First-principles data

crystal	case	method	greatest force pulling the SiF2 back [eV/Å]	rise of the SiF2 at the greatest force [Å]	angle of its flight from the normal (as the SiF2 comes clear) [degrees]	kinetic energy of its lateral motion (as the SiF2 comes clear) [eV]	kinetic energy of its rotation and vibration (as the SiF2 comes clear) [eV]	kinetic energy of the slab (as the SiF2 comes clear) [eV]
initially bare β-Si3N4(10-10), then modified (added HF: 6.8 per nm²)	recoil ejection of SiF2 from the surface, single 13.9 eV recoil event, entire SiF$_2$ fragment knocked perpendicularly away from the surface, initially held by 2 Si–N bonds with its Si atom 2.26 Å lower than the highest atom, lateral cell area 1.32 nm², 0 K	r2SCAN molecular dynamics	7.98	1.00	11	0.03	0.60	2.66